Q: What does PET-OMat-S (machine-learned potential) give for Ti3VO8 (C222)?
A: The frequency of the lowest Γ-point optical mode (negative values denote imaginary frequencies) is -329.2 1/cm.

Task: estimate the PBE+D3(BJ) result for Au2WS4 (P-42m) (uniaxial [110] strain of -1.5%).
Answer: frequency of the lowest Γ-point optical mode (negative values denote imaginary frequencies) 35.47 1/cm

Task: estimate the PET-MAD-S 1.6 (machine-learned potential) result for TaWMoAs3 (Amm2).
Answer: frequency of the lowest Γ-point optical mode (negative values denote imaginary frequencies) 67.87 1/cm

Q: What does PBE+D3(BJ) give for Mg3Ag2Se4 (P-43m)?
A: The frequency of the lowest Γ-point optical mode (negative values denote imaginary frequencies) is 31.70 1/cm.

Q: What does DFT-PBEsol give for BC2N (P2221) (uniaxial [001] strain of -1%)?
A: The frequency of the lowest Γ-point optical mode (negative values denote imaginary frequencies) is 688.9 1/cm and the average electronic part of the relative permittivity is 5.659.

Task: estimate the DFT-PBEsol result for Ge3Si3N8 (P-6) (+1.2% biaxial strain in the (0001) plane).
Answer: frequency of the lowest Γ-point optical mode (negative values denote imaginary frequencies) 136.7 1/cm and average electronic part of the relative permittivity 4.772

Task: estimate the DFT-PBE result for MgAl2 (Fd-3m) (+1.5% biaxial strain in the (001) plane, other dimensions held).
Answer: frequency of the lowest Γ-point optical mode (negative values denote imaginary frequencies) 108.4 1/cm

Task: estimate the DFT-PBEsol result for a free-standing 2D crystal of cadmium bromide (strained -0.75% along both in-plane axes).
Answer: frequency of the lowest Γ-point optical mode (negative values denote imaginary frequencies) 75.19 1/cm